Calculated properties

formula & symmetry & method & result \\
\hline
lithium molybdenum oxide LiMo$_2$O$_4$ & Cc & r2SCAN+U & heat of formation -2.02 eV per atom \\
Co$_{15}$Ni$_2$Pd intermetallic & P-62m & r2SCAN+DMFT at 600 K with a fixed double counting & percentage of magnetic-ion-derived states at the poorer edge of the DMFT gap E$_g$, reported as 0 if E$_g$ is zero or set by a wide band 0.00 % \\